First-principles data

* regular Ge–Ge pair bond in the near-interface region of GeO2 on Ge(001), 1.1 Å into the Ge from interface 1, total charge 0, reaction: among the atoms of Ge-Ge + NH3, a step that breaks Ge-Ge, Ge-Ge, Ge-N and N-H and forms Ge-H, Ge-N and Ge-H: HISS (remark: one path at one site in one model; a more direct path may be much lower; not checked against measurements) energy of the transition state relative to the neutral site alone and NH3 in the gas 3.47 eV
* a regular Ga-O bond near the interface of amorphous Al2O3 on amorphous In3GaZn2O8, 0.4 Å into the amorphous Al2O3 from interface 1, total charge 0, reaction: Ga-O + NH3 → Ga-NH2 + H-O: HISS (remark: one path at one site in one model; a doubtful saddle; no saddle lies above both ends; not checked against measurements) energy of the transition state relative to the neutral site alone and NH3 in the gas 1.83 eV